Crystal	Case	Method	Remark	ΔE$_B$(O 1s) referenced to the average line position inside the a-InGaZnO$_4$ layer [eV]
amorphous SiO$_2$ on an amorphous InGaZnO$_4$ substrate (structural model 2)	O atom (bonded to 1 Si at 1.61 Å and 2 In at 2.17 to 2.22 Å; 0.5 Å into the amorphous InGaZnO4 from the interface) in a stack	r²SCAN ΔSCF on HSE06 geometries	atoms' shifts narrowly missed their lab check; one small model of the interface	0.85